- monoclinic ZrO2 in P21/c, Ge on Zr's site next to Sc on Zr's site, charge 0, spin 1/2, about C1 symmetry, nucleus: Zr with 7 O at 2.04 to 2.29 Å, 6.73 Å from the atom with the most spin: PBEsol on HSE06 geometries (remark: a lower, rearranged state exists; the isotropic part is numerically unsure by about 3 MHz; the isotropic part lacks core polarization) ⁹¹Zr isotropic hyperfine coupling constant -1.61 MHz
- HfZrO4 in #7, complex of C on the O site and F on the O site, polar orthorhombic phase, Hf and Zr in alternate (001) planes, charge 0, spin 1/2, on the O site with 1 Hf and 2 Zr at a mean 2.11 Å and the O site with 2 Hf and 2 Zr at a mean 2.19 Å, about C1 symmetry, nucleus: Zr with 6 O at 2.04 to 2.32 Å and 1 C at 2.22 Å, 2.22 Å from the atom with the most spin: PBEsol on HSE06 geometries (remark: this charge is never the stable one; the isotropic part is numerically unsure by about 3 MHz; the isotropic part lacks core polarization) ⁹¹Zr isotropic hyperfine coupling constant -28.2 MHz